Within transition-state theory on rev-vdW-DF2//r2SCAN+rVV10, the reaction O-H* + Ru(chd)(CO)3 → O-Ru(CO)3(chd·H)* (Ru(chd)(CO)3 = tricarbonyl(1,3-cyclohexadiene)ruthenium) at a full inhibitor layer of trimethoxy(propyl)silane (bound by Si(nPr)(OMe)3 + H* → SiC5H13O2* + CH4O; 2.8 per nm²) on amorphous SiO2 with 4.1 OH per nm² (1.45 nm² cell, gas at 10 Pa) (remark: not checked against measurements; from a constrained structure, not a true saddle; one patch of a glass that a learned potential made; the slab has a lower form; with estimated vibrations) is found to have a common logarithm of the forward reaction rate coefficient (per second, from the adsorbed state) at 250 °C of -45.2.
Within transition-state theory on ωB97M-V//r2SCAN+rVV10, the reaction N-H* + HfCl4 → N-HfCl3* + HCl at a full inhibitor layer of butyltrihydroxysilane (bound by Si(nBu)(OH)3 + NH2* → SiC4H11O3* + NH3; 3.4 per nm²), less one molecule per cell, on NH2/NH-terminated amorphous Si3N4 (4.3 NH2/nm², 4.3 NH/nm²) (supercell area 1.16 nm², p_gas = 10 Pa) (remark: not checked against measurements; an unconfirmed saddle; its edge-sharing tetrahedra may be unusually reactive; one patch of a glass that a learned potential made; the reference layer relaxed to a lower form; the slab has a lower form; with estimated vibrations) is found to have a common logarithm of the forward reaction rate coefficient (per second, from the adsorbed state) at 250 °C of -4.0.
The reaction InMe3 → InMe2* + Me* (InMe3 = trimethylindium) on a-HfO2 (6.7 OH/nm²) (supercell area 1.19 nm², p_gas = 10 Pa) was studied in transition-state theory on optB88-vdW//r2SCAN+rVV10 (remark: r2SCAN+rVV10 missed its lab check on sticking probabilities; one patch of a glass that a learned potential made; the saddle may be that of another motion; with estimated vibrations), where its common logarithm of the forward reaction rate coefficient (per second, from the adsorbed state) at 250 °C equals 9.2.
Within transition-state theory on rev-vdW-DF2//r2SCAN+rVV10, the reaction HfCp(NMe2)3 → Hf(C5H5)(NMe2)2* + NMe2* (HfCp(NMe2)3 = (cyclopentadienyl)tris(dimethylamido)hafnium) at a full inhibitor layer of HCOOH (bound by HCOOH → CHO2* + ½ H2; 7.6 per nm²), less one molecule per cell, on clean (0001) surface of ruthenium (supercell area 1.57 nm², p_gas = 10 Pa) (remark: not checked against measurements; an unconfirmed saddle; the inhibitors move aside, over an unknown barrier; with estimated vibrations) is found to have a common logarithm of the forward reaction rate coefficient (per second, from the adsorbed state) at 250 °C of -10.8.